Simulation summary

monoclinic Ga2O3, nitrogen in an interstitial position, neutral charge state, 1 unpaired electron, defect concentration 1 × 10²⁰ cm⁻³, T = 300 K, RTA by PBEsol (partly with r²SCAN force constants) + T-matrix and Boltzmann transport (remark: the same calculation in r2SCAN missed its lab check; leaves out scattering by the defect's spin or reorientation) => phonon frequency at 50% cumulative lattice thermal conductivity 2.1 THz, phonon mean-free-path threshold below which 50% of heat conduction occurs 78 nm